First-principles data

otherwise H-terminated Si(001)-(2×1) with nonrebonded SB steps, reaction GeCl4(g) → GeCl3* + Cl* (dissociative adsorption) at two neighbouring atoms of a step's edge (bare Si and bare Si), in-plane supercell area 4.73 nm²
functional: HSE06-D3(BJ)//r2SCAN+rVV10
remark: not checked against measurements
adsorption energy before reaction (negative if bound): -0.58 eV
reaction energy relative to the separated reactants: -3.16 eV

α-cristobalite SiO2(101) with 4.9 single silanols per nm², loss peak (mostly the antisymmetric deformation of CH3 bonded to O) in the infrared difference spectrum (after less before, reacting groups only, field normal to the surface, 20 cm-1 line width) of the step O-Hf(OMe)3* + H2O → O-Hf(OH)(OMe)2* + MeOH (earlier: Hf(OMe)4 monomer binds at O-H and loses OMe as MeOH), 1.6 nm² cell
functional: r2SCAN+rVV10
remark: such values missed their lab check in r2SCAN+rVV10; the product may have lower forms
wave number (harmonic): 1486 1/cm